Computed values

We ran DFT (r2SCAN) on Zr4CuGaC2 (P-6m2) and found that its N(E) within ~0.2 eV of E_F is 0.507 states/eV per atom.
When BaYCa2Pt (P4/mmm) is calculated with PET-OMat-S (machine-learned potential), the B_0 is 31 GPa.
We ran rVV10 on GaGe2SbSe5 (P3m1) (remark: without LO-TO splitting) and found that its highest phonon wavenumber at q = 0 (without LO–TO splitting) is 223 cm^-1.
When Cr2Mn3Al (P4/mmm) ((001)-plane biaxial strain: +1.5%) is calculated with DFT (PBEsol), the volume is 11 Å^3/atom.
When Ba3MgO (Pm-3m) ((001)-plane biaxial strain: +1%) is calculated with optB88-vdW, the volume is 34 Å^3/atom.
When TiAl3 (Pmmm) is calculated with SCAN, the N(E) within ~0.2 eV of E_F is 0.493 states/eV per atom.
When Ti2Ru3Ni (R-3m) is calculated with optB88-vdW (remark: doubtful: it includes the strain energy of another functional's geometry), the enthalpy of formation is -0.2 eV atom⁻¹.
When GaAl3PSb3 (Pm) is calculated with DFT (PBEsol) (remark: without LO-TO splitting), the highest phonon wavenumber at q = 0 (without LO–TO splitting) is 388 cm^-1.